Computed values

| compound | case | theory | remark | net Bader charge of the hafnium atom in the ground state [e] | final-state Bader charge of Hf, including the core-hole charge [e] |
|---|---|---|---|---|---|
| hydroxylated monoclinic HfO₂(1̄11) surface (2.3 terminal OH/nm², 2.3 bridging OH/nm²) | surface Hf atom (bonded to 6 O, and to Cl of the adsorbate; 1.6 Å below the adsorbate-free surface's top heavy atom; one of 2 alike) beside intact adsorbed TaCl5, coverage 0.76 × 10¹⁴ cm⁻² | r²SCAN on r²SCAN+rVV10 geometries | a bond of the surface opens | 2.64 | 2.77 |